Calculated properties

formula; case; theory; remark; result
the reaction CH3CH(CH3)CH3* → CH3CH(CH2)CH3* + H* on Al/Cu-terminated η2-CuAl(001) (axes b < c < a); -; RPBE//rev-vdW-DF2; not checked against measurements; reaction energy with each species adsorbed separately 0.20 eV
CH3NH* dissociation to CH3N* + H* over Si-terminated HfSi(210) (lattice constants b < c < a); -; optB88-vdW//rev-vdW-DF2; not checked against measurements; reaction energy with each species adsorbed separately -0.65 eV
the reaction RhCl(PF3)2* + BH2* → Rh(PF3)2* + BH2Cl* on Rh(100); -; rev-vdW-DF2; "this method puts whole depositions too far uphill; a bond is so stretched that an adsorbate may be little more than its pieces; a ligand is bound by another atom than usual"; reaction energy with each species adsorbed separately 0.84 eV
reaction O2* → 2 O* on Ru(10-15) precovered with 1.2 dmbd per nm²; 1.69 nm² cell, dmbd: 2,3-dimethylbutadiene; RPBE//rev-vdW-DF2; "not checked against measurements; an adsorbed state may be short-lived; it may split as it lands"; reaction energy with each species adsorbed separately -3.54 eV
CHCHCH* dissociation to C2H2* + CH* on NiAl(100)-Al; -; r²SCAN+rVV10//rev-vdW-DF2; not checked against measurements; reaction energy with each species adsorbed separately 0.42 eV
CHCCHCHCCH2C* + O* → CCH2CCHCHCC* + OH* on Ir(100); -; optB88-vdW//rev-vdW-DF2; not checked against measurements; reaction energy with each species adsorbed separately 0.30 eV
HfH(NH2)Cl(ads) → HfHCl(ads) + NH2(ads) on mixed-terminated (Hf/N) HfN(100); -; r²SCAN+rVV10//rev-vdW-DF2; this method puts whole depositions too far uphill; reaction energy with each species adsorbed separately 0.79 eV
Si(100)-2×1 with the dangling bond of every dimer atom saturated by one F; etch step (*Si)2(*SiF)SiF + Cl2(g) → (*Si)2SiClF + *SiClF (Cl2 breaking the Si-Si dimer bond), computational cell spanning 1.18 nm² in the surface plane; rev-vdW-DF2//r²SCAN+rVV10; "not checked against measurements; the molecule's second half may instead land elsewhere or escape"; product energy relative to the separated reactants -3.41 eV
AlClF* → AlCl* + F* step on Al-terminated D0₂₃-ZrAl3(110); -; RPBE//rev-vdW-DF2; this method puts whole depositions too far uphill; reaction energy with each species adsorbed separately 0.25 eV